First-principles data

LiLuO₂ [I4₁/amd, no. 141] was studied in PBE0, where its calculated smallest direct gap equals 6.48 eV, its calculated density equals 7.40 g/cm^3 and its signed distance to the hull of all other phases (positive above) equals 14 meV atom⁻¹.